According to GGA-PBEsol, VFeCoGa in F-43m, cubic (-0.8% uniaxial strain along [001]) has a density of states within about 0.2 eV of the Fermi energy of 0.819 states/eV per atom, a ⟨v<sub>F</sub>⟩ of 1.473 10⁵ m/s, a spin polarization near E<sub>F</sub> of 79.71 %, a highest spin magnetic moment among all atomic sites of 0.546 Bohr magnetons, a MAE (positive for easy axis) of -0.005 meV per atom and a MAE per unit volume (positive for easy-axis anisotropy) of -0.071 MJ/m³. At the mTASK level, Ga<sub>2</sub>Si<sub>2</sub>S<sub>5</sub>O in Cm, monoclinic shows a calculated direct band gap of 2.279 eV. At the GGA-PBEsol level, Fe<sub>3</sub>SnCd<sub>2</sub> in P4/mmm, tetragonal (remark: without LO-TO splitting) shows a highest-frequency Γ mode without LO–TO splitting of 214 cm-1. At the vdW-DF2 level, RhCo<sub>6</sub>Pt in P-6m2, hexagonal shows an E<sub>form</sub> of -0.03 eV per atom. According to GGA-PBEsol, CdZnSeTe in R3m has an E<sub>form</sub> of -0.43 eV per atom. At the HSE level, a freestanding sheet of thallium(I) oxide shows a calculated direct band gap of 1.481 eV. At the r²SCAN level, Au<sub>4</sub>Ag<sub>3</sub>CdIn in P-1, triclinic (P-1 order with 67% unlike pairs) shows a density of states within about 0.4 eV of the Fermi energy of 0.273 states/eV per atom and an energy relative to the ordered Cm structure of -0.415 meV per atom. At the GGA-PBEsol level, BaTiSe3 in P3m1 (+3% shear strain between [0001] and [11-20]) (remark: doubtful) shows a static relative permittivity of 25.2. According to r²SCAN, NiCr2SnO6 in R3 (remark: doubtful) has a hole effective mass (harmonic mean over directions) of 4.247 m_0. According to EAM (force field), CoMo<sub>11</sub> in Immm, orthorhombic has an arithmetic mean of the Voigt and Reuss shear moduli of 112.8 GPa, an isotropic Young's modulus in the Voigt–Reuss–Hill (VRH) scheme of 291.6 GPa, a polycrystalline Poisson's ratio ν (Hill average) of 0.293, an aggregate compressional wave velocity V<sub>P</sub> of 6.208 km/s, an aggregate shear-wave velocity V<sub>S</sub> of 3.358 km/s and an elastic Debye temperature θ<sub>D</sub> of 448.3 K. At the optB88-vdW level, C4Cl3CoO4Ge in R3 (at 1 GPa) (remark: doubtful) shows a hole effective mass (harmonic mean over directions) of 6.091 m_0. At the r²SCAN level, CdHgSTe in P3m1, trigonal (+1.5% biaxial strain in the (11-20) plane) shows a wavenumber of the lowest-lying optical phonon at the Brillouin zone centre (negative if imaginary) of 26.81 cm-1.